PET-OMat-S (machine-learned potential) gives Zr3Ga4 in Immm a lowest optical-branch frequency at the BZ center (negative for an imaginary mode) of 70.56 cm-1.
SevenNet-0 (machine-learned potential) gives monoclinic Ag2AlBiO4 in P2/m a lowest optical-branch frequency at the BZ center (negative for an imaginary mode) of 50.56 cm-1.
SevenNet-l3i5 (machine-learned potential) gives hexagonal SrSi4O9 in P-6c2 a lowest optical-branch frequency at the BZ center (negative for an imaginary mode) of 71.78 cm-1.
PET-OMat-S (machine-learned potential) predicts that ZrSn5N8 in R-3m has a lowest optical-branch frequency at the BZ center (negative for an imaginary mode) of 87.66 cm-1.
SevenNet-0 (machine-learned potential) predicts that monoclinic Pd3Pb4 in C2/m has a lowest optical-branch frequency at the BZ center (negative for an imaginary mode) of 40.09 cm-1.
EAM (force field) gives hexagonal PtCoAl in P6_3/mmc a lowest optical-branch frequency at the BZ center (negative for an imaginary mode) of -78.62 cm-1.
MACE-MPA-0+D3(BJ) (machine-learned potential) predicts that NaCuBi2O2S2 in P-4m2 has a lowest optical-branch frequency at the BZ center (negative for an imaginary mode) of 32.88 cm-1.
EAM (force field) predicts that rhombohedral Fe2CoPd3Ni2 in R3m has a lowest optical-branch frequency at the BZ center (negative for an imaginary mode) of 38.08 cm-1.
PET-OMAD-S (machine-learned potential) gives tetragonal Ir8Li3CuGe4 in I4/mmm a lowest optical-branch frequency at the BZ center (negative for an imaginary mode) of 80.78 cm-1.
PET-OMat-S (machine-learned potential) gives orthorhombic Mg6S5Se in C222 a lowest optical-branch frequency at the BZ center (negative for an imaginary mode) of 88.97 cm-1.
PET-OMAD-S (machine-learned potential) gives hexagonal YRu in P6_3/mmc a lowest optical-branch frequency at the BZ center (negative for an imaginary mode) of 86.21 cm-1.
DFT (LDA) predicts that cubic TiCoBi in F-43m has a lowest optical-branch frequency at the BZ center (negative for an imaginary mode) of 213.0 cm-1.
DFT-PBEsol predicts that tetragonal Mn2Cu2N in P4/mmm has a lowest optical-branch frequency at the BZ center (negative for an imaginary mode) of 115.5 cm-1.
PET-MAD-S 1.6 (machine-learned potential) predicts that orthorhombic Y4PtGa3 in Imm2 has a lowest optical-branch frequency at the BZ center (negative for an imaginary mode) of 45.48 cm-1.
DFT-r2SCAN predicts that tetragonal Pd2CuGa in P4/mmm (+1.6% biaxial strain in the (001) plane) (remark: doubtful) has a lowest optical-branch frequency at the BZ center (negative for an imaginary mode) of 99.93 cm-1.
DFT-PBEsol predicts that trigonal Li3AcAs2 in P-3m1 has a lowest optical-branch frequency at the BZ center (negative for an imaginary mode) of 93.44 cm-1.
DFT-PBEsol predicts that Lu3ZnN in P4/mmm has a lowest optical-branch frequency at the BZ center (negative for an imaginary mode) of 87.39 cm-1.
DFT-PBEsol predicts that SrMnZnP in P4/nmm has a lowest optical-branch frequency at the BZ center (negative for an imaginary mode) of 35.03 cm-1.
DFT-PBEsol gives trigonal Ti2SiWC4 in P3m1 a lowest optical-branch frequency at the BZ center (negative for an imaginary mode) of 65.68 cm-1.
PET-OMat-S (machine-learned potential) gives monoclinic B4N2PAs in Cm a lowest optical-branch frequency at the BZ center (negative for an imaginary mode) of 123.1 cm-1.
Stillinger-Weber (force field) predicts that monoclinic Zn3HgSSe3 in Pm has a lowest optical-branch frequency at the BZ center (negative for an imaginary mode) of 62.84 cm-1.
PET-OMAD-S (machine-learned potential) predicts that orthorhombic Ge5CdSe4Te2 in Pmm2 has a lowest optical-branch frequency at the BZ center (negative for an imaginary mode) of -116.2 cm-1.
MACE-MPA-0 (machine-learned potential) predicts that tetragonal dimanganese phosphide (Mn2P) in I4/mcm has a lowest optical-branch frequency at the BZ center (negative for an imaginary mode) of 123.8 cm-1.
HSE06+D3(BJ) gives monoclinic C4H4N8O2 in P2_1/c (at 6 GPa) a lowest optical-branch frequency at the BZ center (negative for an imaginary mode) of 73.92 cm-1.